Q: What does GW (G₀W₀@PBE) give for AlCu2InO4 [P-3m1]?
A: The calculated band gap is 1.85 eV.

Task: estimate the r²SCAN result for NdPd2Si2 [I4/mmm] (biaxially strained by +0.8% in the (001) plane).
Answer: calculated band gap 0.00 eV

In experiments on InGaO3 (β-Ga2O3 type, C2/m), the band gap is 3.3 eV (approximate).
Task: estimate the GGA-PBEsol result for InGaO3 [R-3].
Answer: calculated band gap 1.43 eV

Q: What does rev-vdW-DF2 give for Ge2Si3 [R3m] (biaxially strained by +2.4% in the (0001) plane)?
A: The calculated band gap is 0.32 eV.